At the LDA on r²SCAN+rVV10 geometries level, the (10-10) 180° domain wall in wurtzite Al0.833Mg0.083Hf0.083N (inversion boundary IDB* with zigzag structure, one sample of random alloy disorder on 216 sites) (remark: not checked against measurements; the path didn't fully converge) shows a mean barrier for the wall to move one step, held flat of 344 mJ/m².
According to PBEsol on r²SCAN+rVV10 geometries, the 180° domain wall on (11-20) in wurtzite Al0.833Gd0.167N (the armchair inversion boundary, one random arrangement of 240 sites) (remark: not checked against measurements; the path didn't fully converge) has a mean barrier for the wall to move one step, held flat of 221 mJ/m².
At the r²SCAN on r²SCAN+rVV10 geometries level, the 180° domain wall on (010) in polar orthorhombic (Pca21) Hf0.964La0.018Ta0.018O2 (with the tetragonal pattern reversed and the polar layers in register, which is locally Pbca, one random arrangement of 168 sites) (remark: not checked against measurements; its three steps pass no La) shows a mean barrier for the wall to move one step, held flat (with oxygen crossing the cation plane) of 295 mJ/m².
At the r²SCAN+rVV10 level, the (10-10) 180° domain wall in wurtzite Al0.796B0.204N (inversion boundary IDB* with zigzag structure, one sample of random alloy disorder on 216 sites) (remark: not checked against measurements; the path didn't fully converge) shows a mean barrier for the wall to move one step, held flat of 443 mJ/m².
According to LDA on r²SCAN+rVV10 geometries, the 180° polarization domain wall with (100) as its wall plane in ferroelectric tetragonal PbTi0.833Hf0.167O3 (random solid solution, one 180-site model) (remark: not checked against measurements; may not be converged with the cell's length) has a mean barrier for the wall to move one step, held flat of 69 mJ/m².
According to r²SCAN on r²SCAN+rVV10 geometries, the 180° polarization domain wall on the (010) plane of orthorhombic Hf0.917La0.042Ta0.042O2 (space group No. 29, Pca2_1) (wall type with unswitched tetragonal distortion and zero relative shift of the polar layers, one random distribution of the cations, 216 sites in the model) (remark: not checked against measurements) has a mean barrier for the wall to move one step, held flat (with oxygen staying in its cation tetrahedron) of 99 mJ/m².
According to HSE06 on r²SCAN+rVV10 geometries, the 180° domain wall on (100) in tetragonal PbTi0.583Zr0.417O3 (one random arrangement of 180 sites) (remark: not checked against measurements; the path didn't fully converge; may not be converged with the cell's length) has a mean barrier for the wall to move one step, held flat of 60 mJ/m².
According to HSE06 on r²SCAN+rVV10 geometries, the 180° domain wall on (11-20) in wurtzite Al0.667Yb0.333N (the armchair inversion boundary, one random arrangement of 240 sites) (remark: not checked against measurements; the path didn't fully converge) has a mean barrier for the wall to move one step, held flat of 167 mJ/m².
According to LDA on r²SCAN+rVV10 geometries, the 180° domain wall on (10-10) in wurtzite Al0.583In0.417N (the zigzag inversion boundary IDB*, one random arrangement of 216 sites) (remark: not checked against measurements; the path didn't fully converge) has a mean barrier for the wall to move one step, held flat of 516 mJ/m².
At the LDA on r²SCAN+rVV10 geometries level, the 180° polarization domain wall with (100) as its wall plane in ferroelectric tetragonal PbTi0.500Zr0.500O3 (random solid solution, one 180-site model) (remark: not checked against measurements; the walls aren't all flat; may not be converged with the cell's length) shows a mean barrier for the wall to move one step, held flat of 40 mJ/m².
At the LDA on r²SCAN+rVV10 geometries level, the (11-20) 180° domain wall in wurtzite Al0.833Lu0.167N ({11-20} inversion domain boundary, 240 sites, one random draw of the alloy disorder) (remark: not checked against measurements; the path didn't fully converge) shows a mean barrier for the wall to move one step, held flat of 240 mJ/m².